Calculated properties

When SnGe3Se4 in Pm (+1.5% biaxial strain in the (001) plane) is calculated with DFT-LDA, the direction-averaged hole mass mh (harmonic mean) is 0.484 m_0.
We ran r2SCAN meta-GGA on TiSiC2 in P3m1 (+4.5% uniaxial strain along [1-100]) and found that its strain averaged over the two transverse directions is -0.970 %.
We ran DFT (PBE) on WMoRu6 in P-6m2, hexagonal (+2% biaxial strain in (0001), no Poisson relaxation) and found that its computed energy gap is 0.0 eV.
When TiSe2 in Pca21 (at 2 GPa) is calculated with DFT (PBE), the crystal density is 5.659 g cm⁻³, the average nearest-neighbour interatomic distance is 2.504 Å and the min. NN distance for Ti is 2.438 Å. In the lab, TiSe2 (hexagonal, P-3m1) at ambient pressure shows a density of 5.26 g/cm³.
We ran DFT-LDA on IrMoO5 in Amm2 (-1.2% biaxial strain in the (001) plane) and found that its electronic density of states near the Fermi level (within about 0.2 eV) is 0.256 states/eV per atom, its strain energy is 7.259 meV per atom and its ⟨σ∥⟩ (tension positive) is -7.910 GPa.
When PtSSe in P-1, triclinic is calculated with LDA (VWN), the computed energy gap is 0.0 eV.
When Ti in Fm-3m is calculated with DFT (PBE), the lattice constant a is 4.109 Å, the crystal density is 4.584 g cm⁻³, the average nearest-neighbour interatomic distance is 2.905 Å, the shortest Ti–neighbor distance in the first coordination shell is 2.905 Å and the longest Ti bond length in the first coordination shell is 2.905 Å. Measurements on Ti (fcc, Fm-3m) find a = 4.02 Å (film, nanostructure, nanocrystalline, initial growth stage, ion-beam sputtered). Measurements on Ti (phase not stated) find a density of 4.51 g/cm³ (one of several solid forms).
We ran DFT (PBE) on ScGa2Al2N5 in P-1, triclinic and found that its ΔEf is -0.8 eV atom⁻¹.
We ran DFT (PBEsol) on Fe3NiN in Pm-3m (-1.5% uniaxial strain along [110]) (remark: doubtful) and found that its N(EF) is 1.117 states/eV per atom.
When Na2TaNbO6 in Amm2 is calculated with HSE06@PBE, the computed energy gap is 4.1 eV.
When orthorhombic PtSi is calculated with r2SCAN meta-GGA, the electronic density of states near the Fermi level (within about 0.2 eV) is 0.226 states/eV per atom.
When TaMo5 in Cmmm, orthorhombic (+2% biaxial strain in (001), no Poisson relaxation) is calculated with DFT (PBE) (remark: doubtful: the average over energy may be far from the value at the Fermi level itself, and can even change the other way), the electronic density of states near the Fermi level (within about 0.2 eV) is 0.551 states/eV per atom.